DFT results

shorted metal-ferroelectric-metal structure of Pca2_1 Hf0.5Zr0.5O2(001) with Mo(110) as top and bottom electrodes, 8 cation planes thick, ordered alloy, bcc Mo strained to fit the film, abrupt single-domain model, polarization counted from cubic fluorite, with 1/2 O added and 1/2 H added for each outermost cation at its top interface | TASK on r2SCAN+rVV10 geometries (remark: not checked against measurements; such voltages were far off in lab checks, mostly with the wrong sign) | (φ_n^top − φ_n^bottom)/e at zero displacement field 0.13 V
short-circuited Ir(001)/PbZr0.5Ti0.5O3(001)/Ir(001) capacitor with a tetragonal P4mm film, 16 cation planes thick, ending in (Zr,Ti)O2 below and PbO above, ordered alloy, fcc Ir strained to fit the film, abrupt single-domain model | RPBE on r2SCAN+rVV10 geometries (remark: not checked against measurements; a band edge is near the Fermi level in r2SCAN+rVV10, so carriers may spill into the film; such voltages were far off in lab checks, mostly with the wrong sign) | (φ_n^top − φ_n^bottom)/e at zero displacement field 0.73 V
a shorted capacitor of polar (Pca21) Hf0.5Zr0.5O2 (001) between W(110) electrodes, 8 cation planes thick, ordered alloy, bcc W strained to fit the film, abrupt single-domain model, polarization counted from cubic fluorite, with Ti in place of all the outermost cations at its top interface | RPBE on r2SCAN+rVV10 geometries (remark: not checked against measurements; such voltages were far off in lab checks, mostly with the wrong sign) | (φ_n^top − φ_n^bottom)/e at zero displacement field 0.15 V
wurtzite-phase Al0.67Sc0.33N(0001) layer between two platinum (111) contacts held at the same potential, 8 cation planes thick, ordered alloy with zigzag chains of the rarer cation, fcc Pt strained to fit the film, single domain, with 1/3 F added for each outermost cation at its top interface | RPBE on r2SCAN+rVV10 geometries (remark: not checked against measurements; an interface reacted; such voltages were far off in lab checks, mostly with the wrong sign) | (φ_n^top − φ_n^bottom)/e at zero displacement field -0.44 V
short-circuited Rh(111)/Hf0.5Zr0.5O2(111)/Rh(111) capacitor with the film in the ferroelectric Pca2_1 phase, 6 cation planes thick, ordered alloy, fcc Rh strained to fit the film, abrupt single-domain model, polarization counted from cubic fluorite, with 1/2 O added and 1/2 H added for each outermost cation at its top interface | PBEsol on r2SCAN+rVV10 geometries (remark: not checked against measurements; such voltages were far off in lab checks, mostly with the wrong sign) | (φ_n^top − φ_n^bottom)/e at zero displacement field 0.21 V
shorted metal-ferroelectric-metal structure of Pca2_1 Hf0.5Zr0.5O2(111) with Ru(0001) as top and bottom electrodes, 6 cation planes thick, ordered alloy, hcp Ru strained to fit the film, abrupt single-domain model, polarization counted from cubic fluorite, with Ta in place of the metal of the electrode's first plane at its top interface | RPBE on r2SCAN+rVV10 geometries (remark: not checked against measurements; an electrode reconstructed; such voltages were far off in lab checks, mostly with the wrong sign) | (φ_n^top − φ_n^bottom)/e at zero displacement field -0.57 V
short-circuited Pt(111)/Hf0.5Zr0.5O2(111)/Pt(111) capacitor with the film in the ferroelectric Pca2_1 phase, 6 cation planes thick, ordered alloy, fcc Pt strained to fit the film, abrupt single-domain model, polarization counted from cubic fluorite, with Y in place of all the outermost cations and 1/2 O removed for each outermost cation at its top interface | RPBE on r2SCAN+rVV10 geometries (remark: not checked against measurements; an electrode reconstructed; such voltages were far off in lab checks, mostly with the wrong sign) | (φ_n^top − φ_n^bottom)/e at zero displacement field 0.71 V
ferroelectric o-phase (Pca21) Hf0.5Zr0.5O2 (001) layer between two grounded Ti-terminated TiN (111) contacts, 8 cation planes thick, ordered alloy, rock-salt TiN strained to fit the film, abrupt single-domain model, polarization counted from cubic fluorite, with Mo in place of the metal of the electrode's first plane at its top interface | TASK on r2SCAN+rVV10 geometries (remark: not checked against measurements; such voltages were far off in lab checks, mostly with the wrong sign) | (φ_n^top − φ_n^bottom)/e at zero displacement field 1.11 V
ferroelectric o-phase (Pca21) HfO2 (001) layer between two grounded Ti-terminated TiN (111) contacts, 8 cation planes thick, rock-salt TiN strained to fit the film, abrupt single-domain model, polarization counted from cubic fluorite, with 1/2 O added for each outermost cation at its top interface | PBEsol on r2SCAN+rVV10 geometries (remark: not checked against measurements; such voltages were far off in lab checks, mostly with the wrong sign) | (φ_n^top − φ_n^bottom)/e at zero displacement field -0.21 V
a shorted capacitor of polar (Pca21) Hf0.5Zr0.5O2 (001) between Ta-ended TaN(111) electrodes, 8 cation planes thick, ordered alloy, rock-salt TaN strained to fit the film, abrupt single-domain model, polarization counted from cubic fluorite, with 1/2 N added for each outermost cation at its top interface | TASK on r2SCAN+rVV10 geometries (remark: not checked against measurements; an electrode reconstructed; such voltages were far off in lab checks, mostly with the wrong sign) | (φ_n^top − φ_n^bottom)/e at zero displacement field -0.40 V
shorted metal/ferroelectric/metal capacitor with a tetragonal PbTiO3 (001) film (space group P4mm) between a SrO-ended SrRuO3(001) bottom contact and a Pd(001) top contact, 17 cation planes thick, ending in TiO2, cubic perovskite SrRuO3 and fcc Pd strained to fit the film, abrupt single-domain model | PBEsol on r2SCAN+rVV10 geometries (remark: not checked against measurements; sensitive to spin; a band edge is near the Fermi level in r2SCAN+rVV10, so carriers may spill into the film; carriers spilled into the film in r2SCAN+rVV10, so barriers and fields reflect a pinned band edge, not the interface; such voltages were far off in lab checks, mostly with the wrong sign) | (φ_n^top − φ_n^bottom)/e at zero displacement field -0.30 V
shorted metal-ferroelectric-metal structure of Pca2_1 ZrO2(001) with W(110) as top and bottom electrodes, 8 cation planes thick, bcc W strained to fit the film, abrupt single-domain model, polarization counted from cubic fluorite, with 1/2 O added and 1/2 H added for each outermost cation at its top interface | PBEsol on r2SCAN+rVV10 geometries (remark: not checked against measurements; such voltages were far off in lab checks, mostly with the wrong sign) | (φ_n^top − φ_n^bottom)/e at zero displacement field -0.30 V